1. HfO2 (P42/nmc), Ba_Hf defect: HSE (remark: this charge state isn't settled) distance from the Ba atom to its nearest neighbour, O (charge 0) 2.49 Å, displacement of the Ba atom from the lattice site (charge 0) 0.19 Å, distance from the Ba atom to its nearest neighbour, O (charge -2) 2.47 Å, displacement of the Ba atom from the lattice site (charge -2) 0.00 Å, distance from the Ba atom to its nearest neighbour, O (charge -4) 2.45 Å, displacement of the Ba atom from the lattice site (charge -4) 0.03 Å
2. YAG (Y3Al5O12) (Ia-3d), Ba on Y's site: DD-RSH-CAM (remark: this charge state isn't settled) distance from the Ba atom to its nearest neighbour, O (charge +3) 2.44 Å, displacement of the Ba atom from the lattice site (charge +3) 0.28 Å